Computed values

r2SCAN predicts that hexagonal Ga<sub>6</sub>YCa<sub>2</sub> (No. 191) has a ⟨V<sub>Bader</sub>⟩(Ca) of 14.7 Å^3, a ⟨V<sub>Bader</sub>⟩(Y) of 17.8 Å^3 and a ⟨V<sub>Bader</sub>⟩(Ga) of 25.3 Å^3.

r2SCAN+rVV10 gives monoclinic C<sub>8</sub>H<sub>4</sub>B<sub>2</sub>S<sub>6</sub> (No. 14) a ⟨V<sub>Bader</sub>⟩(C) of 11.4 Å^3, a ⟨V<sub>Bader</sub>⟩(H) of 6.2 Å^3, a ⟨V<sub>Bader</sub>⟩(B) of 7.2 Å^3 and a ⟨V<sub>Bader</sub>⟩(S) of 27.3 Å^3.

r2SCAN+U gives Na2NpBr6 (P42/mnm) a ⟨V<sub>Bader</sub>⟩(Na) of 9.9 Å^3, a ⟨V<sub>Bader</sub>⟩(Np) of 19.6 Å^3 and a ⟨V<sub>Bader</sub>⟩(Br) of 43.2 Å^3.

r2SCAN gives ThCr2Si2-type Co₂NdSi₂ a ⟨V<sub>Bader</sub>⟩(Nd) of 17.9 Å^3, a ⟨V<sub>Bader</sub>⟩(Co) of 13.8 Å^3 and a ⟨V<sub>Bader</sub>⟩(Si) of 15.5 Å^3.